DFT results

1. amorphous gallium-zinc oxide (5:1 Ga:Zn), O atom (bonded to 3 Ga; 4.00 Å from the defect) at interstitial H (charge -1; as a hydroxyl; nearest metals Ga at 2.3 Å, Ga at 2.4 Å, Ga at 2.6 Å, Zn at 2.7 Å and Ga at 3.1 Å): r2SCAN meta-GGA (remark: not checked against measurements; a learned potential made the glass; metals trap two of the electrons; without the cell's charged background, about 0.2 eV higher per unit of positive charge; with the core hole its sign may differ) initial-state O 1s binding-energy shift (relative to its element's mean in the defect-free film) 0.23 eV, initial-state O 1s binding-energy shift (relative to the same atom without the defect) -0.35 eV
2. amorphous In-Ga-Zn oxide (In:Ga:Zn = 1:3:6), O atom (of a hydroxyl; neighbours Ga at 1.89 Å (which has 4 O), Zn at 2.14 Å (5 O), In at 2.27 Å (5 O); H at 1.005 and 2.28 Å; 1.0 Å from the defect) at two interstitial H from a split H2 (charge 0; as one H on metal and a hydroxyl; the metals nearest to either H are Zn at 1.7 Å, Zn at 1.8 Å, Ga at 2.3 Å, Zn at 2.5 Å and In at 2.7 Å): r2SCAN meta-GGA (remark: not checked against measurements; a learned potential made the glass; with the core hole its sign may differ) initial-state O 1s binding-energy shift (relative to its element's mean in the defect-free film) 1.34 eV, initial-state O 1s binding-energy shift (relative to the same atom without the defect) 1.71 eV
3. amorphous oxide with a metal composition of In:Ga:Zn = 3:1:1, O atom (bonded to 2 In and 1 Ga; 2.99 Å from the defect) at an O vacancy holding one H (charge +1; as H on metal; the missing O was bonded to 3 In; nearest metals In at 2.0 Å, In at 2.1 Å, In at 2.3 Å, Zn at 2.8 Å and Ga at 3.3 Å): r2SCAN meta-GGA (remark: not checked against measurements; a learned potential made the glass; includes a lasting rearrangement of the glass; without the cell's charged background, about 0.2 eV higher per unit of positive charge; with the core hole its sign may differ) initial-state O 1s binding-energy shift (relative to its element's mean in the defect-free film) 0.03 eV, initial-state O 1s binding-energy shift (relative to the same atom without the defect) 0.30 eV
4. amorphous oxide with a metal composition of In:Ga:Zn = 5:1:6, O atom (of a hydroxyl; neighbours In at 2.09 Å (which has 6 O), Zn at 2.12 Å (4 O), In at 2.34 Å (5 O); H at 0.975 Å; 0.98 Å from the defect) at interstitial H (charge -1; as a hydroxyl; nearest metals Zn at 2.4 Å, In at 2.4 Å, Zn at 2.4 Å, In at 2.5 Å and Zn at 2.9 Å): r2SCAN meta-GGA (remark: not checked against measurements; a learned potential made the glass; the structure isn't a minimum in HSE06; it may ionize in a larger cell; metals trap two of the electrons, and in HSE06 such forms are almost never as stable as charge +1; without the cell's charged background, about 0.2 eV higher per unit of positive charge; with the core hole its sign may differ) initial-state O 1s binding-energy shift (relative to its element's mean in the defect-free film) 0.76 eV, initial-state O 1s binding-energy shift (relative to the same atom without the defect) 1.36 eV
5. amorphous oxide with a metal composition of In:Ga:Zn = 10:1:1, O atom (bonded to 3 In and 1 Ga; to 2 In and 1 Ga without the defect; 2.43 Å from the defect) at interstitial H (charge -1; as H on metal; nearest metals Zn at 1.9 Å, Ga at 2.0 Å, In at 2.1 Å, In at 3.1 Å and In at 3.1 Å): r2SCAN meta-GGA (remark: not checked against measurements; a learned potential made the glass; usually not the lowest form at this charge; without the cell's charged background, about 0.2 eV higher per unit of positive charge; with the core hole its sign may differ) initial-state O 1s binding-energy shift (relative to its element's mean in the defect-free film) 0.14 eV, initial-state O 1s binding-energy shift (relative to the same atom without the defect) 0.12 eV
6. amorphous Ga-Zn oxide (Ga:Zn = 1:1), O atom (bonded to 1 Ga and 2 Zn; 3.14 Å from the defect) at an O vacancy with one H 4.0 Å away (charge -1; as H on metal; the missing O was bonded to 2 Ga and 2 Zn; the metals nearest to the vacant site are Ga at 1.3 Å, Zn at 1.8 Å, Zn at 2.1 Å, Zn at 3.2 Å and Zn at 3.4 Å): r2SCAN meta-GGA (remark: not checked against measurements; a learned potential made the glass; metals trap two of the electrons; without the cell's charged background, about 0.2 eV higher per unit of positive charge; with the core hole its sign may differ) initial-state O 1s binding-energy shift (relative to its element's mean in the defect-free film) -0.30 eV, initial-state O 1s binding-energy shift (relative to the same atom without the defect) 0.02 eV
7. amorphous In-Ga-Zn oxide (In:Ga:Zn = 2:1:1), O atom (bonded to 1 Ga and 3 Zn; 3.59 Å from the defect) at interstitial H (charge -1; as a hydroxyl; nearest metals Zn at 2.6 Å, Ga at 2.7 Å, In at 2.7 Å, In at 2.7 Å and Zn at 3.1 Å): r2SCAN meta-GGA (remark: not checked against measurements; a learned potential made the glass; it may ionize in a larger cell; metals trap two of the electrons, and in HSE06 such forms are almost never as stable as charge +1; without the cell's charged background, about 0.2 eV higher per unit of positive charge; with the core hole its sign may differ) initial-state O 1s binding-energy shift (relative to its element's mean in the defect-free film) 0.14 eV, initial-state O 1s binding-energy shift (relative to the same atom without the defect) -0.05 eV
8. amorphous In-Ga-Zn oxide (In:Ga:Zn = 2:1:3), O atom (bonded to 1 In, 1 Ga and 2 Zn; 2.76 Å from the defect) at an O vacancy holding one H (charge -1; as H on metal; the missing O was bonded to 2 In and 1 Ga; nearest metals Ga at 2.0 Å, In at 2.4 Å, In at 2.4 Å, Zn at 3.1 Å and Ga at 3.1 Å): r2SCAN meta-GGA (remark: not checked against measurements; a learned potential made the glass; it may ionize in a larger cell; metals trap two of the electrons, and in HSE06 such forms are almost never as stable as charge +1; includes a lasting rearrangement of the glass; without the cell's charged background, about 0.2 eV higher per unit of positive charge; with the core hole its sign may differ) initial-state O 1s binding-energy shift (relative to its element's mean in the defect-free film) -0.22 eV, initial-state O 1s binding-energy shift (relative to the same atom without the defect) 0.13 eV
9. amorphous gallium-zinc oxide (2:1 Ga:Zn), O atom (bonded to 2 Ga and 1 Zn; 2.61 Å from the defect) at interstitial H (charge -1; as H on metal; nearest metals Ga at 1.6 Å, Zn at 2.1 Å, Ga at 2.3 Å, Ga at 2.9 Å and Ga at 3.1 Å): r2SCAN meta-GGA (remark: not checked against measurements; a learned potential made the glass; usually not the lowest form at this charge; includes a lasting rearrangement of the glass; without the cell's charged background, about 0.2 eV higher per unit of positive charge; with the core hole its sign may differ) initial-state O 1s binding-energy shift (relative to its element's mean in the defect-free film) -0.55 eV, initial-state O 1s binding-energy shift (relative to the same atom without the defect) 0.07 eV
10. amorphous indium-gallium oxide (1:2 In:Ga), O atom (bonded to 3 In and 1 Ga; 3.55 Å from the defect) at interstitial H (charge +1; as a hydroxyl; nearest metals Ga at 2.3 Å, In at 2.7 Å, Ga at 3.1 Å, In at 3.3 Å and Ga at 3.3 Å): r2SCAN meta-GGA (remark: not checked against measurements; a learned potential made the glass; without the cell's charged background, about 0.2 eV higher per unit of positive charge; with the core hole its sign may differ) initial-state O 1s binding-energy shift (relative to its element's mean in the defect-free film) 0.17 eV, initial-state O 1s binding-energy shift (relative to the same atom without the defect) 0.16 eV
11. amorphous oxide with a metal composition of In:Ga:Zn = 1:2:1, O atom (bonded to 1 In, 1 Ga and 1 Zn; 3.44 Å from the defect) at an O vacancy (charge 0; the missing O was bonded to 1 In and 2 Zn; nearest metals Zn at 1.6 Å, In at 1.6 Å, Zn at 1.9 Å, Ga at 3.4 Å and Ga at 3.6 Å): r2SCAN meta-GGA (remark: not checked against measurements; a learned potential made the glass; with the core hole its sign may differ) initial-state O 1s binding-energy shift (relative to its element's mean in the defect-free film) -0.60 eV, initial-state O 1s binding-energy shift (relative to the same atom without the defect) 0.07 eV
12. glassy Ga₂O₃, O atom (bonded to 3 Ga; 2.55 Å from the defect) at an O vacancy holding one H (charge -1; as H on metal; the missing O was bonded to 3 Ga; nearest metals Ga at 1.4 Å, Ga at 1.7 Å, Ga at 2.1 Å, Ga at 3.1 Å and Ga at 3.5 Å): r2SCAN meta-GGA (remark: not checked against measurements; a learned potential made the glass; metals trap two of the electrons; without the cell's charged background, about 0.2 eV higher per unit of positive charge; with the core hole its sign may differ) initial-state O 1s binding-energy shift (relative to its element's mean in the defect-free film) -0.17 eV, initial-state O 1s binding-energy shift (relative to the same atom without the defect) -0.22 eV